Computed values

Crystal; Space group; System; Functional; Remark; Result
cubic Ag3Te; Pm-3m, no. 221; -; MS-PBEl; doubtful: it includes the strain energy of another functional's geometry; formation energy from the elements 0.00 eV atom⁻¹
trigonal Pb2K2Ge2O7 (10-10); P-3, no. 147; t_film = 15.0 Å; MS0; -; EA 2.07 eV
ScCu2Zn10; P-1; neutral C interstitial, 26-atom cell; r²SCAN; -; DOS within ~0.4 eV of EF 0.284 states/eV per atom
tetragonal Hf2CN (100); P4/nmm, no. 129; t_film = 9.7 Å; HSE; -; workfunction 3.06 eV
monoclinic MoZnF6; C2/m, no. 12; 2D form, 2L; rVV10; -; net spin moment 0.25 Bohr magnetons per atom
CrVO4-type AlPO4; -; As-on-P substitution, 1-in-8 replacement; HSE; -; substitution energy 4.16 eV
tetragonal Ga4YSr; I-4m2, no. 119; Ba-on-Sr substitution, 1-in-5 replacement; HSE; -; DOS within ~0.4 eV of EF 0.454 states/eV per atom
TaO; Pm-3m; (110) surface, 15.8 Å film; HISS; doubtful: it includes the strain energy of another functional's geometry; surface energy σ 3.09 J/m²
CaRhFeP2; F222; -; SevenNet-l3i5 (machine-learned potential); -; cell volume per atom 15.0 Å3/atom
tetragonal In3Sr2Ba; P4/mmm, no. 123; -; HSE; -; DOS within ~0.2 eV of EF 0.549 states/eV per atom
orthorhombic ordered Ge0.25Si0.75; Cmcm, no. 63; neutral Ge vacancy defect, 32-atom supercell at +2.4% (010) epitaxial strain; GFN1-xTB (tight binding); -; calculated HOMO-LUMO energy gap ΔEHL 0.000 eV
Ca3Mg3In8; C2/m; neutral Mg vacancy (next to 6 In and 2 Mg), 28-atom cell; r²SCAN; -; "average outward movement of the atoms coordinating the defect site -0.122 Å; maximum host-atom displacement Δr_max 0.405 Å"
hexagonal Hf4C2AsTe; P-6m2, no. 187; Ti-on-Hf substitution (site 1 of 2), 1-in-16 replacement; r²SCAN; -; DOS within ~0.4 eV of EF 0.309 states/eV per atom
tetragonal ordered MnAu5Al0.5In0.5; I4/mmm, no. 139; -; DFT-LDA; doubtful: it includes the strain energy of another functional's geometry; formation energy from the elements 0.00 eV atom⁻¹
trigonal ordered Cd0.125Hg0.5Zn0.375S; P3m1, no. 156; -; TASK; -; "calculated width of the largest electronic gap close to EF 1.055 eV; calculated HOMO-LUMO energy gap ΔEHL 1.055 eV"
hexagonal SnGaHf4N2; P-6m2, no. 187; -; WC; -; DOS within ~0.2 eV of EF 0.386 states/eV per atom